Computed values

At the r²SCAN+rVV10 level, AgAl5Te8 (space group C2, monoclinic) shows a shear modulus of 19.3 GPa, a Young's modulus of 49.0 GPa, a Poisson ratio of 0.27, a density of 4.82 g/cm³, a hydrostatic bulk modulus of 35.2 GPa and a universal anisotropy index of 0.81.
According to r2SCAN, La4Ni2InB6 (space group R-3m, rhombohedral) has a shear modulus of 71.3 GPa, a Young's modulus of 168 GPa, a Poisson ratio of 0.18, a density of 6.86 g/cm³, a hydrostatic bulk modulus of 85.9 GPa and a universal anisotropy index of 0.55.
According to r2SCAN, YMg4Ni (space group Pmma, orthorhombic) has a shear modulus of 28.3 GPa, a Young's modulus of 72.0 GPa, a Poisson ratio of 0.27, a density of 3.16 g/cm³, a hydrostatic bulk modulus of 52.2 GPa and a universal anisotropy index of 2.6.
According to r2SCAN, ZnS (space group P63mc) has a shear modulus of 35.8 GPa, a Young's modulus of 93.1 GPa, a Poisson ratio of 0.30, a density of 4.13 g/cm³, a hydrostatic bulk modulus of 78.5 GPa and a universal anisotropy index of 0.17. When ZnS (F-43m) is measured, the Young's modulus is 74.5 GPa (Cleartran). When ZnS (phase not stated) is measured, the Poisson's ratio is 0.28. When ZnS (sphalerite, F-43m) is measured, the shear modulus is 32.3 GPa. When ZnS (zincblende, F-43m) is measured, the bulk modulus is 77.6 GPa. When ZnS (α, P63mc) is measured, the density is 3.98 g/cm³ (300 K).
According to r²SCAN+U, BiNi2InO6 (space group R3, rhombohedral) has a shear modulus of 74.5 GPa, a Young's modulus of 194 GPa, a Poisson ratio of 0.30, a density of 7.70 g/cm³, a hydrostatic bulk modulus of 163 GPa and a universal anisotropy index of 0.07.
According to r2SCAN, Sc3MnPt4 (space group P4/mmm, tetragonal) has a shear modulus of 40.3 GPa, a Young's modulus of 111 GPa, a Poisson ratio of 0.38, a density of 11.8 g/cm³, a hydrostatic bulk modulus of 154 GPa and a universal anisotropy index of 2.0.
According to r2SCAN, Nb2NiRh3 (space group Cmmm, orthorhombic) has a shear modulus of 88.1 GPa, a Young's modulus of 236 GPa, a Poisson ratio of 0.34, a density of 10.6 g/cm³, a hydrostatic bulk modulus of 246 GPa and a universal anisotropy index of 0.28.
According to r2SCAN, La2GaAl5 (space group Amm2) has a shear modulus of 42.8 GPa, a Young's modulus of 106 GPa, a Poisson ratio of 0.23, a density of 4.49 g/cm³, a hydrostatic bulk modulus of 65.0 GPa and a universal anisotropy index of 0.96.
At the r2SCAN level, Ba2IrAuGe (space group P4/nmm, tetragonal) shows a shear modulus of 12.7 GPa, a Young's modulus of 34.1 GPa, a Poisson ratio of 0.34, a density of 7.86 g/cm³, a hydrostatic bulk modulus of 29.7 GPa and a universal anisotropy index of 9.6.
According to r2SCAN, Ba2RhZn3 (space group Fmmm) has a shear modulus of 11.5 GPa, a Young's modulus of 31.2 GPa, a Poisson ratio of 0.36, a density of 5.92 g/cm³, a hydrostatic bulk modulus of 36.1 GPa and a universal anisotropy index of 0.26.
According to r2SCAN, Sr3FeN3 (space group P63/m, hexagonal) has a shear modulus of 36.2 GPa, a Young's modulus of 90.6 GPa, a Poisson ratio of 0.25, a density of 4.52 g/cm³, a hydrostatic bulk modulus of 58.9 GPa and a universal anisotropy index of 0.12.
At the r2SCAN level, NiSi64 (space group R-3m) shows a shear modulus of 67.6 GPa, a Young's modulus of 165 GPa, a Poisson ratio of 0.22, a density of 2.38 g/cm³, a hydrostatic bulk modulus of 97.5 GPa and a universal anisotropy index of 0.22.